First-principles data

Nb2TeSe3I4 (P-1) by r2SCAN+rVV10 → calculated density 5.68 g/cm3, cohesive energy Ec 3.62 eV/atom
AgO4ScZn2 (P-3m1) by HSE06 → calculated Eg 2.8 eV